Task: estimate the RPBE ΔSCF on r²SCAN+rVV10 geometries result for a surface Co atom (bonded to 7 Si; 0.7 Å below the surface's top heavy atom; one of 9 alike) of (111)-oriented CoSi2 with a bare surface ending in the atomic planes Si, Co, Si (remark: its lab check passed, but had no case like this; its calibration, in a metal, may not carry over).
Answer: core-level Co 2p3/2 binding energy (from the Fermi level, calibrated to one measured line) 778.30 eV

Task: estimate the RPBE ΔSCF on r²SCAN+rVV10 geometries result for a surface Co atom (bonded to 9 Co, and to 2 O of the adsorbate; 0.2 Å above the adsorbate-free surface's top heavy atom) beside reacted H2O2 (split into 2 × OH (on Co)) on adsorbate-free Co (0001) facet (at a coverage of 1.19/nm²) (remark: its calibration, in a metal, may not carry over; other products may be lower; about the mean of a spin-split line).
Answer: core-level Co 2p3/2 binding energy (from the Fermi level, calibrated to one measured line) 778.13 eV